DFT results

CuRhY2 in Fm-3m, cubic was studied in DFT-r2SCAN, where its Y 4d orbital occupancy per atom equals 2.1, its mean energy of the filled yttrium 4d states measured from the Fermi level equals -2.25 eV, its Rh 4d orbital occupancy per atom equals 8.4, its mean energy of the filled rhodium 4d states measured from the Fermi level equals -2.41 eV, its Cu 3d orbital occupancy per atom equals 9.7 and its mean energy of the filled copper 3d states measured from the Fermi level equals -3.22 eV.

Within DFT-r2SCAN, Cu2Pd7 in C2/m, monoclinic is found to have a (ρλ)_max (worst transport axis) of 12.8 ×10⁻¹⁶ Ω m² and a current spin polarization of 13 %.

Within DFT-r2SCAN, Au2Si4Y3 in C2/m, monoclinic is found to have an Y 4d projected DOS at the Fermi level (states/eV per Y atom) of 0.74, an Au 5d projected DOS at the Fermi level (states/eV per Au atom) of 0.068 and a Si 3p projected DOS at the Fermi level (states/eV per Si atom) of 0.13.

Br2Cl5Mg2Rb3 in I4/mmm, tetragonal was studied in r²SCAN+rVV10, where its electron band mass equals 0.42 m_e.

Within r²SCAN+rVV10, NaSe6Th2Tl3 in C2/m, monoclinic is found to have an energy above the convex hull of 42 meV per atom, a cohesive energy of 4.44 eV/atom, a mass density of 7.16 g/cm^3 and a formation energy per atom including spin-orbit coupling of -1.309 eV/atom.

Within r²SCAN with spin–orbit coupling, BaGa2O7Sb2 in R32, rhombohedral is found to have a SOC-induced valence-band spin splitting of 0.00 meV and an energy separation of the spin-split conduction bands of 9 meV.

Within r²SCAN+rVV10, In2Se6Zn3 in P3m1, trigonal is found to have a nearest-neighbour bond length d(Zn–Se) of 2.37 angstrom and a nearest-neighbour bond length d(In–Se) of 2.59 angstrom.

Within DFT-HSE06, Ac3NpRb3S8 in R-3m, rhombohedral is found to have a theoretical VBM–CBM gap of 2.7 eV.

PdPtScY in F-43m, cubic was studied in DFT-r2SCAN, where its absorption cross section per unit volume of a small sphere in water from 400 to 700 nm equals 33 μm²/μm³ and its absorption cross section per unit volume of a small sphere in water from 700 to 1350 nm equals 7.6 μm²/μm³.

LaMg3Ni2 in C2/m, monoclinic was studied in DFT-r2SCAN, where its NN Ni–Ni separation equals 2.38 angstrom, its nearest-neighbour bond length d(Mg–Ni) equals 2.65 angstrom and its nearest-neighbour bond length d(La–Ni) equals 2.88 angstrom.

Within DFT-r2SCAN, B3BaCsO6 in P321, trigonal is found to have a C11 of 95.1 GPa, a C12 of 42.3 GPa, a C13 of 16.9 GPa, a C33 of 48.7 GPa, a C44 of 7.1 GPa and a C14 of -1.0 GPa.

NiPtRhZr in Pmmm, orthorhombic was studied in DFT-r2SCAN, where its G equals 108 GPa, its Young's modulus of elasticity equals 278 GPa, its Poisson's ratio σ equals 0.29, its mass density equals 12.5 g/cm^3, its hydrostatic bulk modulus equals 216 GPa and its Ranganathan–Ostoja-Starzewski anisotropy index equals 0.28.

SrNiTi(PO4)3 in R3 was studied in r²SCAN+U, where its ΔHf equals -2.6 eV/atom.

O8P2PtTl in R-3, rhombohedral was studied in DFT-r2SCAN, where its magnetic moment at the Tl site equals 0.14 Bohr magnetons and its magnetic moment at the Pt site equals 0.11 Bohr magnetons.

Within r²SCAN shifted to the HSE06 gap, Ca2N3V in Cmc21, orthorhombic is found to have a refractive index n along [100] at λ = 589 nm of 2.61, a refractive index n along [010] at λ = 589 nm of 2.54 and a nc(589 nm) of 2.48.

MnTe in Pnma, orthorhombic was studied in r²SCAN+rVV10, where its energy offset ΔE to the next same-spin valence band equals 0.01 eV.

CoInPt6 in P4/mmm, tetragonal was studied in DFT-r2SCAN, where its C11 equals 298 GPa, its C12 equals 200 GPa, its C13 equals 192 GPa, its C33 equals 295 GPa, its C44 equals 85.5 GPa and its C66 equals 93.8 GPa.

Na2NdDyS4 in P2/m was studied in DFT-r2SCAN, where its hole effective mass at 8 degrees from the direction perpendicular to the bc plane equals 1.3 m_e, its m*h,b equals 1.3 m_e and its hole effective mass at 8° from the c axis equals 1.4 m_e.

Ag11In9 in P2/m was studied in DFT-r2SCAN, where its Ag 4d projected DOS at the Fermi level (states/eV per Ag atom) equals 0.044, its In 5s projected DOS at the Fermi level (states/eV per In atom) equals 0.10 and its In 5p projected DOS at the Fermi level (states/eV per In atom) equals 0.34.

CaSi2Sr2 in P4/mbm, tetragonal was studied in DFT-r2SCAN, where its spontaneous magnetization equals 0.023 T and its spin polarisation at the Fermi level equals 54 %.

Ga2Mg3Y in Immm, orthorhombic was studied in DFT-r2SCAN, where its ⟨q_Bader⟩(Y) equals 1.46 e, its ⟨q_Bader⟩(Mg) equals 1.37 e and its ⟨q_Bader⟩(Ga) equals -2.76 e.

KInP2S7 in C2 was studied in GW (G0W0 from r²SCAN), where its theoretical VBM–CBM gap equals 3.8 eV.

CaEuF8Li2 in I-4, tetragonal was studied in DFT-r2SCAN, where its magnetic moment at the Eu site equals 5.52 Bohr magnetons.

Within DFT-r2SCAN, AsHgNaO4 in Cmcm, orthorhombic is found to have an E(VB) − E(VB−1) of 0.00 eV.